a-HfO2 with an OH site density of 6.7 sites/nm², reaction O-H* + Hf(NO3)4 → O-Hf(NO3)3* + HNO3 at a full inhibitor layer of aniline (bound by aniline + OH* → C6H6N* + H2O; 4.2 per nm²), lateral cell area 1.19 nm², under 10 Pa of gas
functional: transition-state theory on r2SCAN+rVV10
remark: not checked against measurements; a surface atom is drawn up, over an unknown barrier; from a constrained structure, not a true saddle; one patch of a glass that a learned potential made; the top may be a constrained point on the way into the layer; with estimated vibrations
log10 of the prefactor of the reaction from the adsorbed state in s⁻¹ at 250 °C: 10.1
base-10 logarithm of the unimolecular rate constant from the adsorbed state in s⁻¹ at 250 °C: -8.4

clean (111) facet of Cu, reaction [C6H6N]* + TiI4 → I* + [C6H6N]TiI3 at a full inhibitor layer of aniline (bound by aniline → C6H6N* + ½ H2; 5.4 per nm²), lateral cell area 1.48 nm², under 10 Pa of gas
functional: transition-state theory on r2SCAN+rVV10
remark: not checked against measurements; a lower path may exist; from a constrained structure, not a true saddle; with estimated vibrations
log10 of the prefactor of the reaction from the adsorbed state in s⁻¹ at 400 °C: 13.1
base-10 logarithm of the unimolecular rate constant from the adsorbed state in s⁻¹ at 400 °C: -35.9

bare TiN(100) slab, reaction MoO2Cl2 → MoO2Cl* + Cl* at a full inhibitor layer of isopropanol (bound by iPrOH → C3H7O* + ½ H2; 5.0 per nm²), lateral cell area 1.78 nm², under 10 Pa of gas
functional: transition-state theory on r2SCAN+rVV10
remark: not checked against measurements; from a constrained structure, not a true saddle; its electronic state is in doubt; the adsorbed precursor is ionized, so this holds only at about one per cell; the top may be a constrained point on the way into the layer; with estimated vibrations
log10 of the prefactor of the reaction from the adsorbed state in s⁻¹ at 400 °C: 12.2
base-10 logarithm of the unimolecular rate constant from the adsorbed state in s⁻¹ at 400 °C: 6.9

clean (110) facet of W, reaction HfI4 → HfI4* (between the inhibitors) at a full inhibitor layer of bis(dimethylamino)dimethylsilane (bound by SiMe2(NMe2)2 → SiC4H12N* + C2H6N*; 1.3 per nm²), lateral cell area 1.48 nm², under 10 Pa of gas
functional: transition-state theory on r2SCAN+rVV10
remark: not checked against measurements; from a constrained structure, not a true saddle; the inhibitors move aside, over an unknown barrier; the top may be a constrained point on the way into the layer; with estimated vibrations
log10 of the prefactor of the reaction from the adsorbed state in s⁻¹ at 250 °C: 12.5
base-10 logarithm of the unimolecular rate constant from the adsorbed state in s⁻¹ at 250 °C: 3.1

clean (0001) facet of Ru, reaction HfI4 → HfI3* + I* at a full inhibitor layer of 3-hexyne (bound by hexyne → C6H9* + ½ H2; 3.2 per nm²), less one molecule per cell,, lateral cell area 1.57 nm², under 10 Pa of gas
functional: transition-state theory on r2SCAN+rVV10
remark: not checked against measurements; from a constrained structure, not a true saddle; the inhibitors move aside, over an unknown barrier; the rate leaves out the wait in a deeper state, so may be far too fast; the top may be a constrained point on the way into the layer; with estimated vibrations
log10 of the prefactor of the reaction from the adsorbed state in s⁻¹ at 250 °C: 12.7